Compound	Symmetry	Case	experiment	Theory	Result
CuLaPdZn	R3m, #160	-	-	PBEsol	mean density of states in a window of roughly ±0.2 eV centred on E_F 0.604 states/eV per atom; mean carrier speed at the Fermi energy 4.897 10⁵ m/s; polycrystalline shear modulus in the Voigt-Reuss-Hill approximation 31.07 GPa; Hill Young's modulus E_H 82.88 GPa; single-crystal elastic constant C11 141.2 GPa; single-crystal elastic constant C12 66.31 GPa
ordered YSc0.5Al0.5N2	Pmmm, #47	-	-	LDA	ΔE_f -1.99 eV atom⁻¹
Hf3VC2Si2	P3m1	-	-	r2SCAN+rVV10	ΔE_f -0.77 eV atom⁻¹
wolframite indium orthotantalate	P2/c, #13	-	-	PET-OMAD-S (machine-learned potential)	polycrystalline shear modulus in the Voigt-Reuss-Hill approximation 68.47 GPa; Hill Young's modulus E_H 181.8 GPa; Poisson's ratio (Hill) 0.327; longitudinal sound speed in the polycrystalline material 5.689 km s⁻¹; shear sound speed (polycrystalline) 2.883 km s⁻¹; Debye temperature Θ_D from the average sound velocity 419.2 K
beryllium monoxide (BeO)	P4_2/mnm, #136	-	BeO (P63mc): band gap 10.5 eV	GW (G0W0 from HSE06)	computed bandgap energy 10.59 eV
CsIO4	I4_1/amd, #141	-	-	LDA	ΔE_f -0.94 eV atom⁻¹
Na2S3SeSnZn	Cm, #8	-	-	HSE06	computed bandgap energy 2.10 eV
AlAu2F6Na	R-3, #148	-	-	PET-MAD-S 1.6+D3(BJ) (machine-learned potential)	minimum optical phonon frequency ω_min at the Γ point (imaginary modes negative) -38.94 cm⁻¹
4H-zinc(II) sulfide	-	[0001] axis strained uniaxially by +1.6%	ZnS (cubic, F-43m): thermal conductivity 27 W/(m K) (single crystal, undoped); unstrained ZnS (sphalerite, F-43m): thermal conductivity 26.6 W/(m K); unstrained ZnS (wurtzite, P63mc): thermal conductivity 27 W/(m K) (in the basal plane)	PBEsol	minimum optical phonon frequency ω_min at the Γ point (imaginary modes negative) 49.53 cm⁻¹; lattice thermal conductivity at 300 K, averaged over x, y and z 33.60 W/m·K; basal-plane (⊥ c) lattice thermal conductivity at T = 300 K 33.97 W/m·K; lattice thermal conductivity parallel to c (300 K) 32.87 W/m·K; isotopically pure lattice thermal conductivity κ_pure at 300 K, averaged over x, y and z 37.40 W/m·K
AgAuO2	Pmmm, #47	-	-	r2SCAN	atomic volume 15.2 Å³ per atom
CLiNiRh2	P4/mmm, #123	-	-	MACE-MPA-0 (machine-learned potential)	compression modulus 153 GPa
AlAu2Mg	P4/mmm, #123	-	-	HSE06	compression modulus 105 GPa